- the transition state of the gas-phase oxygen transfer NbHCp2 + N2O → NbH(O)Cp2 + N2, triplet path: ωB97X-D3(BJ) length of the breaking N–O bond 1.56 Å, Mayer bond order (MBO) of the N–O bond being broken 0.69, r(Nb–O) for the bond being formed 2.07 Å, Mayer bond order of the forming Nb-O bond 0.74